Simulation summary

At the DFT (PBEsol) level, the (11-20) AlBN2 surface (#160) (slab thickness = 5.7 Å) shows an electron affinity of 2.7 eV. According to GAM, an Al substitutional on Ga in GaZn3Pt4 (#12) (1 out of 4) (remark: doubtful: it includes the strain energy of another functional's geometry) has a substitutional energy of -0.2 eV. According to r2SCAN+SOC, the (100) Zn2CuAg surface (#119) (slab thickness = 9.3 Å) has a computed band gap of 0.0 eV. According to hybrid DFT (HSE06), the (100) CaCsBr3 surface (#63) (slab thickness = 8.6 Å) has a surface energy per unit area of 0.3 J m⁻². At the PET-OMAD-S+D3(BJ) (machine-learned potential) level, the (11-20) Al3GaBAs5 surface (#160) (slab thickness = 7.8 Å) shows a surface energy per unit area of 0.9 J m⁻². At the DFT (r2SCAN) level, the neutral In vacancy (10-fold site) in In6Ag3Sr2 (#157) (33-atom supercell) shows a density of states N(E) averaged over approximately E_F ± 0.4 eV of 0.433 states/eV per atom. At the r2SCAN+rVV10 level, Mo4Zr (#87) shows a density of states N(E) averaged over approximately E_F ± 0.2 eV of 0.538 states/eV per atom. According to DFT (PBEsol), NbTa3C2N2 (#25) has a volume per atom of 11 A^3/atom. According to DFT (r2SCAN), Sn8AgCu (#21) has a volume per atom of 25 A^3/atom. At the r2SCAN+rVV10 level, WS2 (#31) shows a density of states N(E) averaged over approximately E_F ± 0.4 eV of 0.272 states/eV per atom. At the DFT (r2SCAN) level, the (010) LaAs2 surface (#14) (slab thickness = 10.2 Å) (remark: doubtful) shows an E_vac − E_F of 3.3 eV. According to hybrid DFT (HSE06), the (010) Sr4BaO5 surface (#12) (slab thickness = 7.3 Å) has a valence band maximum below the vacuum level of 3.7 eV. According to rSCAN, a sheet of Ca2In2S5 (P-3m1) (1 layer) has a valence band maximum below the vacuum level of 5.9 eV. According to DD-RSH-CAM, an Ag substitutional on Mg in SnMg6O8 (#225) (1 out of 24) (remark: doubtful) has a computed maximum gap around the Fermi energy of 4.441 eV. At the hybrid DFT (HSE06) level, the (110) AlCu3Co surface (#107) (slab thickness = 3.8 Å) (remark: doubtful: the result may owe much to the strain of another method's geometry) shows a magnetization M of 0.4 μB/atom. At the SG4 level, an Al substitutional on Pt (4-fold site) in HfPt3La2Ge4 (#115) (16.7% Al doping) shows a density of states N(E) averaged over approximately E_F ± 0.4 eV of 0.449 states/eV per atom. At the DFT (PBEsol) level, the neutral N vacancy (site 8 of 8) in Al2Ga3In3N8 (#6) (32-site supercell, all Δμ = 0 relative to the elemental phases) shows an energy of formation of 2.9 eV. According to AM05, a Pb substitutional on Ti in hexagonal TiB2 (25% Pb doping) has a density of states N(E) averaged over approximately E_F ± 0.4 eV of 0.304 states/eV per atom. At the optB86b-vdW level, In7As3Sb4 (#12) shows a density of states N(E) averaged over approximately E_F ± 0.4 eV of 0.534 states/eV per atom. According to HSE12, the (100) Al4RhIr3 surface (#139) (slab thickness = 10.6 Å) (remark: doubtful: it includes the strain energy of another functional's geometry) has a surface energy per unit area of 2.2 J m⁻². According to DFT (r2SCAN), the neutral Pd vacancy in AgAu5Pd2 (#55) (32-atom supercell) has a density of states N(E) averaged over approximately E_F ± 0.4 eV of 0.301 states/eV per atom. According to DFT (PBEsol), a neutral B-on-Si antisite in Co5B2Si (Fmmm) (32-atom cell) (remark: doubtful: it relaxed to a cell whose proportions differ from the given one's by over 8%) has a density of states N(E) averaged over approximately E_F ± 0.4 eV of 0.955 states/eV per atom, a spin polarisation near the Fermi level of -27.72 %, a total spin magnetic moment of the cell of 9.067 Bohr magnetons and a maximum local spin moment of 0.651 Bohr magnetons. At the mBEEF level, the (100) Al3PdSr surface (#107) (slab thickness = 10.8 Å) shows a computed band gap of 0.0 eV. At the hybrid DFT (HSE06) level, a film, in (001) orientation, of NbScGe (about 7 Å thick, orientation given in the ordered crystal's axes, with lanthanum in place of the outermost scandium) shows a density of states N(E) averaged over approximately E_F ± 0.2 eV of 0.771 states/eV per atom. According to HISS, the (100) MnPdLaGe2 surface (#119) (slab thickness = 8.5 Å) (remark: doubtful) has an E_vac − E_F of 4.0 eV. According to PET-OMat-S (machine-learned potential), Ca2Pd3Sb (P63/mmc) has a C44 of 21.85 GPa, a Poisson's ratio (Hill) of 0.322, a v_L (polycrystal) of 4.185 km s⁻¹, a polycrystalline transverse sound velocity of 2.142 km s⁻¹ and a Debye temperature Θ_D from the average sound velocity of 260.5 K. At the DFT (PBEsol) level, a Ga substitutional on Zn in ZnCu3Ni4 (#139) (1 out of 4) shows a density of states N(E) averaged over approximately E_F ± 0.4 eV of 1.115 states/eV per atom. According to DFT-LDA, Ir6Hf5Mg (#12) has a density of states N(E) averaged over approximately E_F ± 0.4 eV of 0.612 states/eV per atom. At the hybrid DFT (HSE06) level, PtNb2Zr (#40) (remark: doubtful: it includes the strain energy of another functional's geometry) shows an energy of mixing ΔE_mix (reference states: Nb3Pt and Zr3Pt, both in space group Pm-3n) of -10.08 meV per atom. At the DFT-LDA level, neutral interstitial As in Al5Ga2As7 (#8) (42-site supercell, all Δμ = 0 relative to the elemental phases) (remark: doubtful: it includes the strain energy of another functional's geometry) shows an energy of formation of 3.4 eV. According to HSE12s+SOC, Al2AuPdCa (#42) has a density of states N(E) averaged over approximately E_F ± 0.4 eV of 0.414 states/eV per atom. At the r2SCAN+rVV10 level, the (100) NiRu4V3 surface (#139) (slab thickness = 10.5 Å) shows a density of states N(E) averaged over approximately E_F ± 0.2 eV of 0.954 states/eV per atom.